1. CaZnIn (P-62m), (10-10) surface plane, film 6.3 angstroms in thickness: vdW-DF2 calculated band gap 0.00 eV